Crystal; Space group; Case; Theory; Remark; Result
Sm₂Ga₂Se (samarium gallium selenide); No. 166; -; r²SCAN; 4f moments left out; magnetic moment per atom 0.00 Bohr magnetons per atom
In₁₁VMo₁₂O₄₈ (indium vanadium molybdenum oxide); No. 65; -; r2SCAN+U; -; "shear modulus 89 GPa; elastic modulus (E) 235 GPa"
HeLu₂Hf₂O₇; No. 227; -; an estimate of Ce³⁺'s light (r2SCAN+U ΔSCF and a learned potential's force constants, scaled to measurement); -; predicted energy of the 5d–4f luminescence of Ce³⁺ 3.27 eV
Nb₃P (niobium phosphide); No. 82; -; r²SCAN; -; A({001})/A_total from the Wulff construction 1.1 %
Ti4As3; I-43d; (110) surface; PBEsol; -; electron work function 3.30 eV
GaOF; No. 31; -; HSE06; -; volume per atom 10.5 Å³/atom
SbSiTe3; R-3; (0001) surface; r²SCAN; -; surface energy σ 0.04 J m⁻²
PbTi₇O₁₆ (lead titanium oxide); No. 1; (011)-oriented surface; r²SCAN; -; surface energy σ 1.07 J m⁻²
Na₂NiO₃ (sodium nickel oxide); No. 12; (001)-oriented surface; RPBE; relaxed again to a volume 10% larger than its try's; RPBE-calculated chlorine adsorption energy ΔE_Cl* -1.72 eV
RbHf₂Sb₃O₁₂; No. 167; -; PBE0; -; volume per atom 18.5 Å³/atom
ordered Hf₀.₅Zr₂.₅Si₂; No. 83; (120)-oriented surface; r²SCAN; -; surface energy σ 2.24 J m⁻²
PdAg2S; Cmcm; (530) surface; r²SCAN; -; electron work function 4.37 eV
sulvanite Cu₃NbTe₄; No. 215; (100)-oriented surface; r²SCAN; -; valence band maximum below the vacuum level 4.55 eV
spinel MgSc₂Te₄; -; -; HSE06; -; calculated energy band gap 1.13 eV
double perovskite Ca₂MgWO₆; -; -; an optimally tuned hybrid (PBE-based, with a spin-orbit correction); -; excess of the minimum direct energy gap over Eg as predicted by the optimally tuned hybrid 0.05 eV
Ta-Mo compound Ta₃Mo₂; No. 166; -; r²SCAN; -; bulk modulus 231 GPa